Formula & Symmetry & System & Functional & Calculated smallest direct gap [eV] \\
\hline
silver aluminum oxide & Pna2_1 & -1.2% biaxial strain in the (001) plane & DFT-PBEsol & 0.956 \\